formula  symmetry  system  functional  remark  result
CaMgBi  P4/nmm, tetragonal  -  r2SCAN+rVV10  -  bulk modulus 38 GPa
GdRhTe  F-43m  -  HSE06 hybrid DFT  -  calculated band gap 0.78 eV
(0001)-oriented KCu4As2 surface  R-3m, rhombohedral  -  r2SCAN+rVV10  -  work function 1.59 eV
NdTiTaO6  Pna21  -  r2SCANh  -  density 7.10 g/cm³; energy above competing phases -17 meV/atom
Mg3SeS2  P-3m1  -  r2SCAN+rVV10  -  bulk modulus 77 GPa
Hf3SiO8  I-42m, tetragonal  -  HSE06 hybrid DFT  -  calculated band gap 6.32 eV
(10-1)-oriented Sr5Ti5O13 surface  P-1, triclinic  -  r2SCAN meta-GGA  -  surface energy 1.16 J/m2
enargite-type copper thiophosphate  -  -  HSE06 hybrid DFT  -  calculated least direct gap 2.41 eV
Tm4GaS2  Cmcm, orthorhombic  -  r2SCAN meta-GGA  -  resistivity at 300 K 89.8 μΩ cm
Co4MnS8  C2/m  -  r2SCAN meta-GGA  -  density 4.48 g/cm³; energy above competing phases 57 meV/atom; cohesive energy 4.05 eV/atom; states at Fermi level 0.37 per eV per atom
Nb2MoRu  Fm-3m, cubic  -  r2SCAN meta-GGA  -  spin polarisation of the current, negative for the minority spin 0.00 %; lowest plasma frequency of any direction 4.64 eV; highest plasma frequency of any direction 4.64 eV; resistivity times mean free path 14.6 10⁻¹⁶ Ω m²; resistivity times mean free path, along the best axis 14.6 10⁻¹⁶ Ω m²; resistivity times mean free path, along the worst axis 14.6 10⁻¹⁶ Ω m²
TiSiO4  I41/amd  -  r2SCAN meta-GGA  -  volume 9.7 Å³/atom
ordered Mg0.8Cd0.2Se  P3m1, trigonal  -  r2SCAN+rVV10  -  density 3.78 g/cm³; energy above competing phases 17 meV/atom; cohesive energy 3.52 eV/atom
AgCu2SbS4  I-42m  (102) surface  r2SCAN meta-GGA  -  work function 5.58 eV
Mg6HgMnO8  P4/mmm, tetragonal  -  r2SCAN+U  -  calculated band gap 0.30 eV
K2Er2B2TeO10  P21/c  -  r2SCAN meta-GGA  -  formation energy -2.67 eV/atom
BaRuB  P4/nmm, tetragonal  -  DFT-LDA  -  magnetic moment 0.00 μB/atom
ordered Cd0.8Zn0.2Te  I-4, tetragonal  temperature: 900, bands: hse06, carriers: electrons, doping: 19  phonons at Γ and the response to a field (r2SCAN+rVV10)  -  static permittivity, as AMSET was given it 10.5; polar phonon's effective energy 21 meV
Hf9W4As  P63/mmc, hexagonal  -  r2SCAN, for the best-conducting or the mean polarisation  above a zero of ε1 at 0.55 eV that is too damped to count  energy of the lowest plasmon for the best-conducting or the mean polarisation 20.24 eV
Mg4TiN4  P-1  -  r2SCAN meta-GGA  -  lattice thermal conductivity along a at 300 K by the Boltzmann equation in r2SCAN 12.60 W/(m K); lattice thermal conductivity along b at 300 K by the Boltzmann equation in r2SCAN 12.89 W/(m K); lattice thermal conductivity along c at 300 K by the Boltzmann equation in r2SCAN 12.47 W/(m K); free path beyond which half of the heat is carried at 300 K by the Boltzmann equation in r2SCAN 48.4 nm; mean lattice thermal conductivity with one isotope of each element at 300 K by the Boltzmann equation in r2SCAN 13.24 W/(m K); share of the heat-carrying phonons' scattering that is by four-phonon collisions at 300 K by the Boltzmann equation in r2SCAN 4.1 %
PdAuTe4  P2/m  -  r2SCAN, with independent particles  -  film's extinction coefficient k at 193 nm 1.48; film's refractive index n at 193 nm 1.46
lithium antimonate (LiSbO3)  R3c, rhombohedral  (01-12) face  r2SCAN meta-GGA  may be polar  surface energy 1.55 J/m2
MgZn3O4  P3m1  temperature: 300  Boltzmann equation in PET-MAD, on a structure that the potential relaxed and DFT didn't  -  share of the lattice thermal conductivity that is tunnelling between modes at 300 K by the Boltzmann equation in a learned potential 0.52 %; share of the heat-carrying phonons' scattering that is by four-phonon collisions at 300 K by the Boltzmann equation in a learned potential 8.0 %; free path beyond which half of the heat is carried at 300 K by the Boltzmann equation in a learned potential 98.8 nm; lattice thermal conductivity along a at 300 K by the Boltzmann equation in a learned potential 41.20 W/(m K); lattice thermal conductivity along b at 300 K by the Boltzmann equation in a learned potential 41.20 W/(m K); lattice thermal conductivity along c at 300 K by the Boltzmann equation in a learned potential 28.16 W/(m K)
Sr2OTe  P4/nmm  -  Boltzmann equation in r2SCAN  -  share of the lattice thermal conductivity that is tunnelling between modes at 300 K by the Boltzmann equation in r2SCAN 3.63 %; ratio of the best direction's lattice thermal conductivity to the worst's at 300 K by the Boltzmann equation in r2SCAN 1.47; lattice thermal conductivity in its worst direction at 300 K by the Boltzmann equation in r2SCAN 3.01 W/(m K); mean width of the phonons, as a share of their frequency, at 300 K by the Boltzmann equation in r2SCAN 2.11 %; mean lattice thermal conductivity in r2SCAN at 300 K 3.96 W/(m K)